HSE run on β-Si3N4, complex of an O interstitial and a C atom occupying a Si lattice site, minimum-energy configuration at every charge state (remark: not checked against measurements) finished: lowest principal value of the elastic dipole (positive if it expands the crystal) (charge -2, Fermi level at the valence band top) = -3.3 eV, middle principal value of the elastic dipole (positive if it expands the crystal) (charge -2, Fermi level at the valence band top) = 7.8 eV, highest principal value of the elastic dipole (positive if it expands the crystal) (charge -2, Fermi level at the valence band top) = 10.8 eV
r²SCAN run on wurtzite GaN (P63mc), interstitial W, in the lowest form on its migration path (remark: a rival form or path lies close; the supercell may bias an open shell's anisotropy; not checked against measurements) finished: lowest principal value of the elastic dipole (positive if it expands the crystal) (charge +2, Fermi level at the valence band top) = 21.9 eV, middle principal value of the elastic dipole (positive if it expands the crystal) (charge +2, Fermi level at the valence band top) = 26.6 eV, highest principal value of the elastic dipole (positive if it expands the crystal) (charge +2, Fermi level at the valence band top) = 38.1 eV
DD-r²SCAN run on orthorhombic HfO2 (Pca21), N atom occupying an O lattice site, minimum-energy configuration at every charge state (remark: not checked against measurements) finished: lowest principal value of the elastic dipole (positive if it expands the crystal) (charge +1, Fermi level at the valence band top) = 0.6 eV, middle principal value of the elastic dipole (positive if it expands the crystal) (charge +1, Fermi level at the valence band top) = 8.2 eV, highest principal value of the elastic dipole (positive if it expands the crystal) (charge +1, Fermi level at the valence band top) = 11.7 eV
r²SCAN run on MgO (Fm-3m), Os on Mg's site, in its lowest form at each charge (remark: the supercell may bias an open shell's anisotropy; not checked against measurements) finished: lowest principal value of the elastic dipole (positive if it expands the crystal) (charge +2, Fermi level at the valence band top) = 5.1 eV, middle principal value of the elastic dipole (positive if it expands the crystal) (charge +2, Fermi level at the valence band top) = 6.2 eV, highest principal value of the elastic dipole (positive if it expands the crystal) (charge +2, Fermi level at the valence band top) = 6.2 eV
HSE run on sinoite (Si2N2O), Na interstitial, at the energy minimum of the migration path (remark: not checked against measurements) finished: lowest principal value of the elastic dipole (positive if it expands the crystal) (charge +1, Fermi level at the valence band top) = -1.4 eV, middle principal value of the elastic dipole (positive if it expands the crystal) (charge +1, Fermi level at the valence band top) = -1.1 eV, highest principal value of the elastic dipole (positive if it expands the crystal) (charge +1, Fermi level at the valence band top) = 1.9 eV
HSE run on InGaZnO4 (P2/m), vacancy of In, with its cations ordered, in its lowest form at each charge (remark: not checked against measurements) finished: lowest principal value of the elastic dipole (positive if it expands the crystal) (charge -3, Fermi level at the valence band top) = -0.6 eV, middle principal value of the elastic dipole (positive if it expands the crystal) (charge -3, Fermi level at the valence band top) = 3.0 eV, highest principal value of the elastic dipole (positive if it expands the crystal) (charge -3, Fermi level at the valence band top) = 5.1 eV
r²SCAN run on A-type La2O3, complex of an O vacancy and a N atom occupying an O lattice site, at the energy minimum of the migration path (remark: a rival form or path lies close; not checked against measurements) finished: lowest principal value of the elastic dipole (positive if it expands the crystal) (charge -1, Fermi level at the valence band top) = 4.7 eV, middle principal value of the elastic dipole (positive if it expands the crystal) (charge -1, Fermi level at the valence band top) = 10.1 eV, highest principal value of the elastic dipole (positive if it expands the crystal) (charge -1, Fermi level at the valence band top) = 10.5 eV
HSE run on wurtzite AlN (P63mc), complex of a C atom occupying a N lattice site and a B atom occupying an Al lattice site, minimum-energy configuration at every charge state (remark: not checked against measurements) finished: lowest principal value of the elastic dipole (positive if it expands the crystal) (charge -1, Fermi level at the valence band top) = -13.9 eV, middle principal value of the elastic dipole (positive if it expands the crystal) (charge -1, Fermi level at the valence band top) = -4.6 eV, highest principal value of the elastic dipole (positive if it expands the crystal) (charge -1, Fermi level at the valence band top) = -3.3 eV
DD-r²SCAN run on zinc-blende GaAs (F-43m), interstitial H next to interstitial H, in its lowest form at each charge finished: lowest principal value of the elastic dipole (positive if it expands the crystal) (charge 0) = 2.5 eV, middle principal value of the elastic dipole (positive if it expands the crystal) (charge 0) = 3.0 eV, highest principal value of the elastic dipole (positive if it expands the crystal) (charge 0) = 3.0 eV
HSE run on anatase TiO2, Fe atom occupying a Ti lattice site, minimum-energy configuration at every charge state (remark: the supercell may bias an open shell's anisotropy; not checked against measurements) finished: lowest principal value of the elastic dipole (positive if it expands the crystal) (charge -2, Fermi level at the valence band top) = 3.8 eV, middle principal value of the elastic dipole (positive if it expands the crystal) (charge -2, Fermi level at the valence band top) = 11.8 eV, highest principal value of the elastic dipole (positive if it expands the crystal) (charge -2, Fermi level at the valence band top) = 11.8 eV
HSE run on tetragonal HfSiO4 (I41/amd), P atom occupying a Si lattice site, minimum-energy configuration at every charge state (remark: not checked against measurements) finished: lowest principal value of the elastic dipole (positive if it expands the crystal) (charge +1, Fermi level at the valence band top) = -5.7 eV, middle principal value of the elastic dipole (positive if it expands the crystal) (charge +1, Fermi level at the valence band top) = -1.5 eV, highest principal value of the elastic dipole (positive if it expands the crystal) (charge +1, Fermi level at the valence band top) = -1.5 eV
DD-r²SCAN run on cubic BN (F-43m), complex of a B vacancy and a C atom occupying a B lattice site, minimum-energy configuration at every charge state (remark: not checked against measurements) finished: lowest principal value of the elastic dipole (positive if it expands the crystal) (charge -1, Fermi level at the valence band top) = -5.3 eV, middle principal value of the elastic dipole (positive if it expands the crystal) (charge -1, Fermi level at the valence band top) = 3.5 eV, highest principal value of the elastic dipole (positive if it expands the crystal) (charge -1, Fermi level at the valence band top) = 4.7 eV
r²SCAN run on orthorhombic NiSi (Pnma), Li atom occupying a Ni lattice site (remark: not checked against measurements) finished: lowest principal value of the elastic dipole (positive if it expands the crystal) = 3.0 eV, middle principal value of the elastic dipole (positive if it expands the crystal) = 3.3 eV, highest principal value of the elastic dipole (positive if it expands the crystal) = 3.6 eV
r²SCAN run on khatyrkite (CuAl2), W atom occupying a Cu lattice site (remark: not checked against measurements) finished: lowest principal value of the elastic dipole (positive if it expands the crystal) = 6.9 eV, middle principal value of the elastic dipole (positive if it expands the crystal) = 7.6 eV, highest principal value of the elastic dipole (positive if it expands the crystal) = 7.6 eV
DD-r²SCAN run on alpha-Al2O3, C atom occupying an Al lattice site, minimum-energy configuration at every charge state (remark: not checked against measurements) finished: lowest principal value of the elastic dipole (positive if it expands the crystal) (charge +1, Fermi level at the valence band top) = -3.4 eV, middle principal value of the elastic dipole (positive if it expands the crystal) (charge +1, Fermi level at the valence band top) = -3.4 eV, highest principal value of the elastic dipole (positive if it expands the crystal) (charge +1, Fermi level at the valence band top) = 15.7 eV
r²SCAN run on zinc-blende GaP (F-43m), Ge on Ga's site next to a vacancy of Ga, in the lowest form on its migration path (remark: not checked against measurements) finished: lowest principal value of the elastic dipole (positive if it expands the crystal) (charge -2, Fermi level at the valence band top) = -7.4 eV, middle principal value of the elastic dipole (positive if it expands the crystal) (charge -2, Fermi level at the valence band top) = -7.1 eV, highest principal value of the elastic dipole (positive if it expands the crystal) (charge -2, Fermi level at the valence band top) = -6.7 eV
DD-r²SCAN run on monoclinic ZrO2 (P21/c), N on O's site next to a vacancy of O, in its lowest form at each charge (remark: the supercell may bias an open shell's anisotropy; not checked against measurements) finished: lowest principal value of the elastic dipole (positive if it expands the crystal) (charge 0) = -0.9 eV, middle principal value of the elastic dipole (positive if it expands the crystal) (charge 0) = 0.2 eV, highest principal value of the elastic dipole (positive if it expands the crystal) (charge 0) = 1.9 eV
r²SCAN run on diamond cubic Si, complex of a C interstitial and N on a lattice site, minimum-energy configuration at every charge state finished: lowest principal value of the elastic dipole (positive if it expands the crystal) (charge +1, Fermi level at the valence band top) = -22.6 eV, middle principal value of the elastic dipole (positive if it expands the crystal) (charge +1, Fermi level at the valence band top) = -10.1 eV, highest principal value of the elastic dipole (positive if it expands the crystal) (charge +1, Fermi level at the valence band top) = 0.0 eV
r²SCAN run on hexagonal close-packed Ti, complex of a vacancy and Mg on a lattice site, at the energy minimum of the migration path (remark: a rival form or path lies close; the same calculation in PBEsol missed its lab check) finished: lowest principal value of the elastic dipole (positive if it expands the crystal) = -3.3 eV, middle principal value of the elastic dipole (positive if it expands the crystal) = -1.3 eV, highest principal value of the elastic dipole (positive if it expands the crystal) = -1.1 eV
GGA-PBEsol run on bixbyite In2O3, Cl interstitial, at the energy minimum of the migration path (remark: not checked against measurements) finished: lowest principal value of the elastic dipole (positive if it expands the crystal) (charge -1, Fermi level at the valence band top) = 12.1 eV, middle principal value of the elastic dipole (positive if it expands the crystal) (charge -1, Fermi level at the valence band top) = 26.5 eV, highest principal value of the elastic dipole (positive if it expands the crystal) (charge -1, Fermi level at the valence band top) = 26.5 eV
r²SCAN run on cubic diamond (C), complex of Si on a lattice site and N on a lattice site, minimum-energy configuration at every charge state finished: lowest principal value of the elastic dipole (positive if it expands the crystal) (charge +1, Fermi level at the valence band top) = 21.8 eV, middle principal value of the elastic dipole (positive if it expands the crystal) (charge +1, Fermi level at the valence band top) = 25.1 eV, highest principal value of the elastic dipole (positive if it expands the crystal) (charge +1, Fermi level at the valence band top) = 25.1 eV
HSE run on β-Ga2O3, Ta atom occupying a Ga lattice site, minimum-energy configuration at every charge state (remark: the supercell may bias an open shell's anisotropy; not checked against measurements) finished: lowest principal value of the elastic dipole (positive if it expands the crystal) (charge +1, Fermi level at the valence band top) = 5.5 eV, middle principal value of the elastic dipole (positive if it expands the crystal) (charge +1, Fermi level at the valence band top) = 6.1 eV, highest principal value of the elastic dipole (positive if it expands the crystal) (charge +1, Fermi level at the valence band top) = 11.0 eV
HSE run on 4H-SiC (P63mc), O on C's site, in its lowest form at each charge (remark: not checked against measurements) finished: lowest principal value of the elastic dipole (positive if it expands the crystal) (charge +1, Fermi level at the valence band top) = -5.7 eV, middle principal value of the elastic dipole (positive if it expands the crystal) (charge +1, Fermi level at the valence band top) = -0.5 eV, highest principal value of the elastic dipole (positive if it expands the crystal) (charge +1, Fermi level at the valence band top) = 11.6 eV
DD-r²SCAN run on alpha-quartz SiO2, Re atom occupying a Si lattice site, minimum-energy configuration at every charge state (remark: the supercell may bias an open shell's anisotropy; not checked against measurements) finished: lowest principal value of the elastic dipole (positive if it expands the crystal) (charge +2, Fermi level at the valence band top) = -2.6 eV, middle principal value of the elastic dipole (positive if it expands the crystal) (charge +2, Fermi level at the valence band top) = -1.6 eV, highest principal value of the elastic dipole (positive if it expands the crystal) (charge +2, Fermi level at the valence band top) = 4.1 eV